Compound	Space group	observed	Functional	Result
AgTeS2O8	C2/m, monoclinic	-	HSE06 hybrid DFT	calculated least direct gap 2.33 eV; calculated band gap with spin-orbit coupling 2.01 eV
Li4ScUO6	C2, monoclinic	-	HSE06 hybrid DFT	calculated least direct gap 3.94 eV
CaCuCo2F8	Cmmm, orthorhombic	-	HSE06 hybrid DFT	calculated least direct gap 3.33 eV
ZnSO4	F-43m, cubic	-	GW (G₀W₀@r2SCAN)	calculated least direct gap 8.74 eV; quasiparticle weight at valence top 0.81; quasiparticle weight at conduction bottom 0.88; calculated band gap with spin-orbit coupling 8.74 eV; calculated least direct gap with spin-orbit coupling 8.74 eV
PuWN3	Ama2, orthorhombic	-	HSE06 hybrid DFT	calculated least direct gap 0.95 eV
Ca2SeS	R-3m, rhombohedral	-	HSE06 hybrid DFT	calculated least direct gap 3.97 eV; calculated band gap with spin-orbit coupling 2.97 eV; calculated least direct gap with spin-orbit coupling 3.92 eV
HgTi2Br6	C2/m, monoclinic	-	HSE06 hybrid DFT	calculated least direct gap 1.97 eV; calculated band gap with spin-orbit coupling 1.89 eV
Ca2SnS4	Cmmm, orthorhombic	Ca2SnS4 (orthorhombic): band gap = 2.32 eV	HSE06 hybrid DFT	calculated least direct gap 2.06 eV; calculated band gap with spin-orbit coupling 2.06 eV; calculated least direct gap with spin-orbit coupling 2.06 eV